Compound; Space group; System; Functional; Result; experiment
AlBBe; F-43m; -; r2SCAN+rVV10; "ρ_calc 2.57 g cm⁻³; energy relative to the most stable decomposition products -34 meV/atom; cohesive energy of the solid 4.73 eV atom⁻¹"; -
F6InY; R-3; -; r²SCAN; "ρ_calc 3.62 g cm⁻³; energy relative to the most stable decomposition products 53 meV/atom; cohesive energy of the solid 5.07 eV atom⁻¹"; -
Cl4H2NS3; P1; -; r2SCAN+D4; ρ_calc 1.90 g cm⁻³; -
F4MnNa; C2/c; -; r2SCAN+U+rVV10; "ρ_calc 3.54 g cm⁻³; energy relative to the most stable decomposition products 28 meV/atom"; -
BeK2S4Si; C2; -; r²SCAN; "ρ_calc 2.07 g cm⁻³; energy relative to the most stable decomposition products 12 meV/atom; cohesive energy of the solid 4.01 eV atom⁻¹"; -
MnFeNi2Sb2; P-4m2; -; r²SCAN; "ρ_calc 7.71 g cm⁻³; energy relative to the most stable decomposition products 48 meV/atom; cohesive energy of the solid 3.94 eV atom⁻¹; density of states at the Fermi level 0.45 per eV per atom"; -
N4Zr3; I-43d; -; GGA-PBE; "ρ_calc 4.87 g cm⁻³; energy relative to the most stable decomposition products 188 meV/atom; cohesive energy of the solid 7.02 eV atom⁻¹"; N4Zr3 (cubic (c-N4Zr3), I-43d): density = 7.15 g/cm³
ClHN; P2; -; r2SCAN+rVV10; "ρ_calc 1.77 g cm⁻³; energy relative to the most stable decomposition products 341 meV/atom; cohesive energy of the solid 2.91 eV atom⁻¹"; -
GdH3O3; R3c; -; r2SCAN+rVV10; "ρ_calc 4.55 g cm⁻³; energy relative to the most stable decomposition products 114 meV/atom; cohesive energy of the solid 4.83 eV atom⁻¹"; GdH3O3 (P63/m): density = 5.56 g/cm³
As2NiU; P4/nmm; -; r²SCAN; "ρ_calc 10.14 g cm⁻³; cohesive energy of the solid 4.73 eV atom⁻¹; density of states at the Fermi level 0.58 per eV per atom"; -
NbCl; P63/m; -; r2SCAN+rVV10; "ρ_calc 4.68 g cm⁻³; energy relative to the most stable decomposition products 294 meV/atom; cohesive energy of the solid 4.89 eV atom⁻¹; density of states at the Fermi level 0.22 per eV per atom"; -
GdCoSi; P4/nmm; -; r²SCAN; "ρ_calc 7.71 g cm⁻³; energy relative to the most stable decomposition products -39 meV/atom; cohesive energy of the solid 5.14 eV atom⁻¹; density of states at the Fermi level 0.53 per eV per atom"; -
CdI2-type FeBr2; P-3m1; -; GGA-PBE; "ρ_calc 4.13 g cm⁻³; energy relative to the most stable decomposition products -3 meV/atom; cohesive energy of the solid 2.99 eV atom⁻¹; density of states at the Fermi level 0.85 per eV per atom"; density = 4.64 g/cm³ (CdI2 type), cohesive energy = 3.09 eV per atom (heats of formation)
RbAuAs2; Cmce; -; r2SCAN+rVV10; "ρ_calc 6.51 g cm⁻³; cohesive energy of the solid 3.06 eV atom⁻¹"; -
Rb2PbO3; Cmc21; -; r2SCAN+rVV10; "ρ_calc 5.91 g cm⁻³; energy relative to the most stable decomposition products -43 meV/atom; cohesive energy of the solid 3.62 eV atom⁻¹"; Rb2PbO3 (Pnma): density = 5.84 g/cm³ (single crystal, X-ray density, X-ray diffraction)
Tl3GdO4; R-3m; -; r²SCAN; "ρ_calc 10.16 g cm⁻³; energy relative to the most stable decomposition products 79 meV/atom; cohesive energy of the solid 4.29 eV atom⁻¹"; -
BKO8S2; P1; -; r²SCAN; "ρ_calc 2.55 g cm⁻³; cohesive energy of the solid 4.69 eV atom⁻¹"; -
Na2UF6; C2/m; -; r2SCAN+U; "ρ_calc 3.02 g cm⁻³; energy relative to the most stable decomposition products 134 meV/atom"; Na2UF6 (α, disordered fluorite type, Fm-3m): density = 5.08 g/cm³ (X-ray density, X-ray diffraction)
AgSi3Sr; I4mm; -; r²SCAN; "ρ_calc 4.70 g cm⁻³; energy relative to the most stable decomposition products 137 meV/atom; cohesive energy of the solid 3.92 eV atom⁻¹; density of states at the Fermi level 0.23 per eV per atom"; -
CaLa2P2; I4/mmm; -; r²SCAN; "ρ_calc 4.00 g cm⁻³; energy relative to the most stable decomposition products 39 meV/atom; cohesive energy of the solid 4.76 eV atom⁻¹; density of states at the Fermi level 0.54 per eV per atom"; -
Eu2O6TaTi; P4/mmm; -; r²SCAN; "ρ_calc 8.35 g cm⁻³; energy relative to the most stable decomposition products 26 meV/atom; cohesive energy of the solid 6.70 eV atom⁻¹; density of states at the Fermi level 0.23 per eV per atom"; -
(SeCl3)(SO3Cl); P-3; -; r2SCAN+D4; "ρ_calc 2.49 g cm⁻³; energy relative to the most stable decomposition products 44 meV/atom"; -
F6Mn2Zn; Immm; -; r2SCAN+rVV10; "ρ_calc 4.88 g cm⁻³; cohesive energy of the solid 4.30 eV atom⁻¹"; -
FeLi2O4Si; I-4; -; r2SCAN+U; ρ_calc 3.22 g cm⁻³; -
BiGeTe3; P2_1/c; -; r2SCAN+D4; ρ_calc 6.59 g cm⁻³; -
AgBSiTe4; I-4; -; r²SCAN; "ρ_calc 5.44 g cm⁻³; cohesive energy of the solid 3.23 eV atom⁻¹"; -
NaMg2Cd2P3; R-3m; -; GGA-PBEsol; ρ_calc 3.73 g cm⁻³; -
Ba2O4V; I4/mmm; -; r2SCAN+U; ρ_calc 6.10 g cm⁻³; -
Li2Mn5Ga3Al2; P4/mmm; -; r²SCAN; "ρ_calc 5.33 g cm⁻³; energy relative to the most stable decomposition products 55 meV/atom; cohesive energy of the solid 3.14 eV atom⁻¹; density of states at the Fermi level 0.30 per eV per atom"; -
V6PtAu; Pm-3; no spin; r²SCAN; "ρ_calc 10.40 g cm⁻³; cohesive energy of the solid 4.92 eV atom⁻¹; density of states at the Fermi level 1.66 per eV per atom"; -
fcc Pb; -; -; r²SCAN; "ρ_calc 11.03 g cm⁻³; energy relative to the most stable decomposition products -1 meV/atom; cohesive energy of the solid 2.82 eV atom⁻¹; density of states at the Fermi level 0.49 per eV per atom"; density = 11.35 g/cm³ (at STP), cohesive energy = 2.04 eV per atom (fcc)
SbSr2; P-62m; -; r²SCAN; "ρ_calc 4.38 g cm⁻³; energy relative to the most stable decomposition products 108 meV/atom; cohesive energy of the solid 3.02 eV atom⁻¹; density of states at the Fermi level 0.48 per eV per atom"; -